DFT (PBEsol) predicts that randomly distributed Al vacancies in Al3 Zr1 (Pm-3m) (c = 5.8/100 per lattice site, or 8% relative to Al sites only) has a typical spacing from one zirconium atom to the closest other zirconium atom of 4.02 Å, a typical dNN(Zr→Al) of 2.84 Å and a typical spacing from one aluminum atom to the closest other aluminum atom of 2.83 Å.